Calculated properties

Q: What does a mean-field microkinetic model on rev-vdW-DF2 (worse than guessing on published processes) give for thermal ALD of ScSi on Sc/Si-terminated ScSi(010) (axes c < a < b) from Sc(MeCp)3, then SiCl4, then H2 (doses: 10 Pa for 2 s then 100 Pa for 10 s then 100 Pa for 10 s, with 5 s purges) (remark: this model missed its lab check; the model has no silicide that is richer in Si; growth from the precursor alone may be false; the precursor already loosens a ligand as it lands; the model has no sink for the precursor's carbon, so any that stays limits growth; some by-products' volatility is assumed; saturation is unsure, as dense layers rebuild the surface; no growth of ScSi, with solid ScCl3 favoured; that may be false, as this functional puts deposition too far uphill)?
A: The net Sc deposition per ALD cycle at 100 °C is 0.00 atoms/nm².